[GGA-PBEsol] BaSi [Pnma], (010) surface, 6.1 Å film: workfunction = 2.60 eV
[GGA-PBEsol] Ca2AgIn [Fm-3m], (110) surface, 5.3 Å film: mean NN distance = 3.001 Å, slab thickness between the outermost nuclei = 2.918 Å, min. internuclear distance = 2.950 Å
[HSE] triclinic MgHg2SSe2 [P1, triclinic]: K0 = 52 GPa
[r²SCAN] Ba2Pt2Al3 [C2/m]: Debye temperature derived from elastic moduli = 237.4 K
[BLYP] tetragonal InGaAl2P4 [P-4m2, tetragonal], Pb incorporated on the Al sublattice (PbAl) (site 3 of 3), 1 in 8 (remark: doubtful: it includes the strain energy of another functional's geometry): substitution energy E_sub = 2.81 eV
[GGA-PBEsol] triclinic Ga2Al2AsSb3 [P1, triclinic], neutral Al monovacancy (VAl) (next to 2 As and 2 Sb), 32-atom cell, from the pure elements (remark: doubtful): energy of formation = 2.54 eV
[r²SCAN] tetragonal ordered Mg0.25Zn0.75Cu [P4/mmm, tetragonal]: density of states within about 0.4 eV of the Fermi energy = 0.247 states/eV per atom
[PET-OMAD-S (machine-learned potential)] orthorhombic In3GaAl2P6 [C222, orthorhombic]: heat of formation = -0.34 eV atom⁻¹